DFT results

## monoclinic BiBa2SbO6
HSE06@PBE results
computed smallest valence-to-conduction band gap at the same k-point: 3.794 eV

## ScBr2I (C2/m), +2.4% biaxial strain in the (001) plane, other dimensions held
LDA results
computed smallest valence-to-conduction band gap at the same k-point: 2.547 eV